First-principles data

Li2Si (R-3m) by r²SCAN -> volume 16.8 A^3/atom
Ba3PtI4 (P63/m) by r2SCAN+rVV10 -> volume 39.0 A^3/atom